Within DFT-PBE, ordered Hf0.5Zr0.5O2 (P21/m) (+6.75% [100]/[010] shear strain) is found to have an electron effective mass m* of 0.93 m_e.

Within DFT (LDA), YScO3 (P2/m) (+1% biaxial strain in the (001) plane, other dimensions held) is found to have an electron effective mass m* of 1.35 m_e.

ordered LiTa0.5Nb0.5O3 (P4/mmm) was studied in DFT (LDA) (remark: doubtful), where its electron effective mass m* equals 0.39 m_e.

Within GFN1-xTB (tight binding), ordered Si0.5Ge0.5 (Pmm2) (under biaxial strain of +3% in the (001) plane, other dimensions fixed) (remark: doubtful: the gap is so narrow that the bands may be inverted) is found to have an electron effective mass m* of 0.13 m_e.

Within DFT-PBE, Li2MnV3O8 (R3m) (at 4 GPa) (remark: doubtful: the gap is so narrow that the bands may be inverted) is found to have an electron effective mass m* of 1.71 m_e.

Within mBJ, KBe2BO3F2 (R32) (ε_[11-20] = +1.6%, uniaxial) is found to have an electron effective mass m* of 0.69 m_e.

PbGeTi2O6 (I4mm) (-3% isotropic strain within the (001) plane) was studied in PBE+rVV10L (remark: doubtful), where its electron effective mass m* equals 1.37 m_e.

tin(IV) nitride (Sn3N4) (I-43d) was studied in DFT (LDA) (remark: doubtful: the gap is so narrow that the bands may be inverted), where its electron effective mass m* equals 0.13 m_e.

ordered Na0.5Li0.5BaSb (P-62m) was studied in DFT-PBEsol, where its electron effective mass m* equals 0.27 m_e.

ordered MgSi0.5Ge0.5O3 (Cm) was studied in DFT (LDA), where its electron effective mass m* equals 0.37 m_e.

LiAgCl2 (Pmn21) was studied in DFT-PBEsol, where its electron effective mass m* equals 0.43 m_e.

Mg4As2O9 (P-3) (at 8 GPa) was studied in DFT (r2SCAN), where its electron effective mass m* equals 0.41 m_e.

Within DFT (LDA), MgSnO2 (P4/nmm) is found to have an electron effective mass m* of 0.39 m_e.

Within SCAN, yttrium orthoniobate (YNbO4) (P-4m2) (remark: doubtful) is found to have an electron effective mass m* of 0.70 m_e.

La3NbO7 (Cmcm) (-4.5% uniaxial strain along [100], other dimensions held) was studied in DFT-PBE (remark: doubtful), where its electron effective mass m* equals 1.36 m_e.

InGaAlP3 (Imm2) (+3% isotropic strain within the (001) plane) was studied in revPBE, where its electron effective mass m* equals 0.11 m_e.

Within DFT-PBE, LiAu7O4 (C2/m) is found to have an electron effective mass m* of 1.83 m_e.

InAl3P2As2 (Pmm2) (+1.6% uniaxial strain along [100]) was studied in DFT-PBE, where its electron effective mass m* equals 0.31 m_e.

wurtzite-derived zinc silicon nitride was studied in rev-vdW-DF2, where its electron effective mass m* equals 0.33 m_e.

Within DFT-PBE, Sn3PO4F3 (R3) is found to have an electron effective mass m* of 0.88 m_e.

LuGaO3 (P63/mmc) was studied in SCAN, where its electron effective mass m* equals 0.32 m_e.

GeO (Cmc21) (at 2 GPa) was studied in GLLB-SC, where its electron effective mass m* equals 0.38 m_e.

HfSSe (C2/m) (+2.4% [010]/[100] shear strain) was studied in rev-vdW-DF2 (remark: doubtful), where its electron effective mass m* equals 0.44 m_e.

Na2MgSiO4 (C2221) was studied in DFT (r2SCAN), where its electron effective mass m* equals 0.46 m_e.

sodium thioantimonate(III) (Na3SbS3) (R3c) (under 4 GPa) was studied in DFT-PBEsol (remark: doubtful), where its electron effective mass m* equals 0.78 m_e.

ordered Mg0.75Zn0.25O (Cmmm) (uniaxial strain ∥ [010]: -2.4%, transverse dimensions constant) was studied in PBE+D3(BJ), where its electron effective mass m* equals 0.31 m_e.

NbS2Cl2 (C2/m) (-3.6% uniaxial strain along [001]) was studied in PBE+D3(BJ) (remark: doubtful), where its electron effective mass m* equals 1.38 m_e.

phenacite-type germanium(IV) nitride was studied in DFT-PBE, where its electron effective mass m* equals 0.22 m_e.

Within rev-vdW-DF2, PtP2SnSe6 (C2) (-1% uniaxial strain along [001]) is found to have an electron effective mass m* of 0.54 m_e.

Within optB86b-vdW, SnZnS2 (R3m) (constrained to the SnZnSe2 lattice) is found to have an electron effective mass m* of 0.40 m_e.

When unstrained TiO2 (anatase, I41/amd) is measured, the electron mass is 1 m_e (single crystal). anatase titania (I41/amd) (under biaxial strain of -3% in the (110) plane, other dimensions fixed) was studied in GFN1-xTB (tight binding) (remark: doubtful), where its electron effective mass m* equals 0.93 m_e.

Within DFT-PBEsol, chromium monoxide (CrO) (P42/mmc) (+1.6% isotropic strain within the (001) plane) is found to have an electron effective mass m* of 0.66 m_e.